Computed values

- Rb2CuAgC4 (I4/mmm): DD-r2SCANH with spin-orbit coupling excess of the least direct gap over the band gap by DD-r2SCANH 0.17 eV
- monoclinic lead selenate: DD-r2SCANH with spin-orbit coupling excess of the least direct gap over the band gap by DD-r2SCANH 0.06 eV
- RbNaGeF6 (F-43m): DD-r2SCANH with spin-orbit coupling excess of the least direct gap over the band gap by DD-r2SCANH 0.00 eV
- CaZnSi2O6 clinopyroxene: DD-r2SCANH with spin-orbit coupling excess of the least direct gap over the band gap by DD-r2SCANH 0.20 eV